First-principles data

[RPBE at r2SCAN's lattice] monoclinic hafnium oxide (space group P2₁/c), N_{O} defect, C1-symmetric defect at the 4-fold O site, q = -1: average N–Hf bond length over 4 bonds to the defect N = 2.134 Å